Simulation summary

We ran r2SCAN meta-GGA on a Ga atom (bonded to 4 O; 3.93 Å from the defect) at an O vacancy holding two H (charge 0; as two H on metals; the missing O was bonded to 1 Ga and 2 Zn; nearest metals Zn at 1.7 Å, Ga at 2.2 Å, Zn at 2.6 Å, Zn at 3.3 Å and Ga at 3.7 Å) in low-density a-InGaZnO4 (ρ = 5.53 g/cm³) (remark: not checked against measurements; a learned potential made the glass; includes a lasting rearrangement of the glass; with the core hole its sign may differ) and found that its initial-state Ga 1s core-level shift (CLS) from the mean Ga binding energy in the defect-free film is -0.32 eV and its initial-state Ga 1s core-level shift (CLS) from the same atom's binding energy in the pristine structure is -0.46 eV.